{"formula": "Ba4Mg(CN2)4F2", "sg": "P2_1/c", "case": "(100)-oriented surface, outermost layer N, subsurface C, from the bulk band edges", "xc": "r²SCAN", "E_vac − E_CBM [eV]": 1.71}
{"formula": "Rb2UF6", "sg": "Cmcm", "case": "(021)-oriented surface, outermost layer F, subsurface Rb and 3 F, from the bulk band edges", "xc": "HSE06", "E_vac − E_CBM [eV]": 1.83}
{"formula": "NaInS2", "sg": "R-3m", "case": "(10-11)-oriented surface, outermost layer a half layer of Na, subsurface S, from the bulk band edges", "xc": "HSE06", "E_vac − E_CBM [eV]": 2.93}
{"formula": "alpha-Zr2O(PO4)2", "sg": "C2/m", "case": "(20-1)-oriented surface, outermost layer O, subsurface O and P, from the bulk band edges", "xc": "HSE06", "E_vac − E_CBM [eV]": 2.98}
{"formula": "MgHg4S5", "sg": "P3m1", "case": "(10-10) surface, ending in Hg5S5 over Mg2Hg3S5, from the bulk band edges", "xc": "HSE06", "E_vac − E_CBM [eV]": 5.45}
{"formula": "ZnMnAl4Se8", "sg": "P-4", "case": "(110)-oriented surface, outermost layer MnAlSe2 (out of ZnMnAl2Se4), subsurface Al2Se4, from the bulk band edges", "xc": "r²SCAN+rVV10", "E_vac − E_CBM [eV]": 4.07}
{"formula": "Rb2AgVS4", "sg": "Fddd", "case": "(011) surface, ending in Rb over S, from the bulk band edges", "xc": "HSE06", "E_vac − E_CBM [eV]": 2.14}
{"formula": "Li16Ta2ON8", "sg": "R-3", "case": "(0001)-oriented surface, outermost layer 3 Li, subsurface 3 N, from the bulk band edges", "xc": "r²SCAN", "E_vac − E_CBM [eV]": -0.44}
{"formula": "RhSbO4", "sg": "I4_1md", "case": "(101)-oriented surface, outermost layer a half layer of Sb, subsurface O, from the bulk band edges", "xc": "HSE06", "E_vac − E_CBM [eV]": 4.39}
{"formula": "SrSnF6", "sg": "Fm-3m", "case": "(100)-oriented surface, outermost layer F, subsurface SrSnF4, from the bulk band edges", "xc": "HSE06", "E_vac − E_CBM [eV]": 3.24}
{"formula": "Sr4Bi2O", "sg": "I4/mmm", "case": "(001)-oriented surface, outermost layer Sr, subsurface Bi, from the bulk band edges", "xc": "HSE06", "E_vac − E_CBM [eV]": 2.46}
{"formula": "ZnNi4O5", "sg": "Immm", "case": "(011)-oriented surface, outermost layer a half layer of Zn, subsurface O, from the bulk band edges", "xc": "r²SCAN+U", "E_vac − E_CBM [eV]": 2.17}
{"formula": "Ag3AsS4", "sg": "Pmn2_1", "case": "(010)-oriented surface, outermost layer 2 S, subsurface 2 Ag, from the bulk band edges", "xc": "HSE06", "E_vac − E_CBM [eV]": 4.68}
{"formula": "CuIn2PSe2", "sg": "I-4m2", "case": "(116)-oriented surface, outermost layer Se, subsurface CuIn2P, from the bulk band edges", "xc": "r²SCAN+rVV10", "E_vac − E_CBM [eV]": 4.80}
{"formula": "VFe4AlSi2", "sg": "R-3m", "case": "(10-11)-oriented surface, outermost layer Fe, subsurface Si, Fe and V, from the bulk band edges", "xc": "HSE06", "E_vac − E_CBM [eV]": 2.87}
{"formula": "PtP2O7", "sg": "P2_1/c", "case": "(11-1)-oriented surface, outermost layer O, subsurface O (out of 3 O), O, P, PO2, O, 2 O (out of 3 O) and O, from the bulk band edges", "xc": "r²SCAN", "E_vac − E_CBM [eV]": 7.65}
{"formula": "Ba2AlSbO6", "sg": "Fm-3m", "case": "(111)-oriented surface, outermost layer a half layer of Al, subsurface BaO3, from the bulk band edges", "xc": "HSE06", "E_vac − E_CBM [eV]": 1.95}
{"formula": "hexagonal La(OH)3", "case": "(11-20)-oriented surface, outermost layer 2 H, subsurface O and O, from the bulk band edges", "xc": "HSE06", "E_vac − E_CBM [eV]": 1.04}
{"formula": "Bi2Si3O9", "sg": "P6_3/m", "case": "(10-10)-oriented surface, outermost layer 2 O, subsurface Bi2O2, Si, O, Si, O and 2 O, from the bulk band edges", "xc": "HSE06", "E_vac − E_CBM [eV]": 3.28}
{"formula": "CrF5", "sg": "Pbcm", "case": "(010)-oriented surface, outermost layer 2 F, subsurface F and Cr, from the bulk band edges", "xc": "r²SCAN+U+rVV10", "E_vac − E_CBM [eV]": 8.25}
{"formula": "Sr6ZrO8", "sg": "Fm-3m", "case": "(100)-oriented surface, outermost layer O, subsurface Sr4O2, from the bulk band edges", "xc": "HSE06", "E_vac − E_CBM [eV]": -0.42}
{"formula": "NiGa2S4", "sg": "P-3m1", "case": "(0001)-oriented surface, outermost layer S, subsurface Ga, from the bulk band edges", "xc": "HSE06", "E_vac − E_CBM [eV]": 3.31}
{"formula": "CuBe2GaS4", "sg": "I-42m", "case": "(102) surface, ending in 2 S over CuBe2GaS2, from the bulk band edges", "xc": "r²SCAN", "E_vac − E_CBM [eV]": 3.18}
{"formula": "Ba12Cl5F19", "sg": "P-62m", "case": "(10-10) surface, ending in F over Ba, from the bulk band edges", "xc": "r²SCAN", "E_vac − E_CBM [eV]": -0.02}